DFT results

With r²SCAN+rVV10, we obtain for a 4-atom Nb cluster on the hydroxylated m-HfO₂ (1̄11) surface, with terminal and bridging OH coverages of 2.3 and 2.3 nm⁻² (lowest heaped or upright form) a smallest Nb-Nb separation within the cluster of 2.48 Å, a shortest interatomic distance to O in the surface of 2.11 Å, a total Bader charge of the cluster of 1.07 e, a Σm_Hirshfeld over the cluster atoms (spin only) of 0.2 μ_B and an adhesion energy from a single-point free-cluster reference at the supported geometry (positive if bound) of 6.17 eV.
Calculations on the reaction Ga(C2H5)2* + F* + Zn(C2H5)2(g) → Ga(C2H5)3* + ZnF(C2H5)(g) at a top Ga atom (originally bonded to 5 F) on amorphous-state GaF₃ (1.39 nm² cell) with r²SCAN+rVV10 (remark: not checked against measurements; a state may be metastable; one site of one small amorphous model) yield a ligand uptake energy (negative = exothermic) of 0.54 eV.
With GGA-PBEsol, we obtain for the band of the Si-N stretch of NH2 bonded to Si (mixed with the motion of the slab's own bonds; 3 modes per cell) at the reacting site after the step N-H* + SiMe3(NMe2) → N-SiMe2(NMe2)* + CH4 on β-Si₃N₄(0001) (NH₂: 6.0 nm⁻², NH: 6.0 nm⁻²) (1.5 nm² cell) (remark: not checked against measurements; the product may have lower forms) an infrared band strength per cell for out-of-plane polarisation of 29 km/mol.
Calculations on Be/Ge co-substituted AlN in the layered hexagonal phase, kept flat, with cation-site fractions of 8.33% and 8.33%, respectively (stress-free, one quasi-random Al40Be4Ge4N48 cell) with r²SCAN+rVV10 yield a volume/cation of 19.28 Å³ and an axial ratio c/a of 1.297.